r²SCAN run on diffusion of the pair of substitutional As and a vacancy on Si sites along the Σ5 (310)[001] symmetric tilt grain boundary in fluorite NiSi2 (remark: not checked against measurements) finished: E_seg relative to the same defect in bulk NiSi2 (negative = bound) = -0.47 eV
RPBE run on diffusion of the pair of substitutional S and a vacancy on Si sites along the coincidence interface of Si-terminated NiSi2(111) with Si-terminated 3C-SiC(111), 9:13 coincidence cell, rotation angle 13.9°, SiC strained by 2.9% and 2.9% (remark: the same calculation in r2SCAN missed its lab check; an idealized interface) finished: E_seg relative to the same defect in bulk NiSi2 (negative = bound) = -0.91 eV
r²SCAN run on diffusion of the pair of substitutional B and a vacancy on Si sites along the coincidence interface of Si-terminated NiSi2(111) with Ti-terminated TiN(111), 7:12 coincidence cell, rotation angle 10.9°, TiN strained by -2.8% and -2.8% (remark: this method missed its lab check; an idealized interface) finished: E_seg relative to the same defect in bulk NiSi2 (negative = bound) = -0.72 eV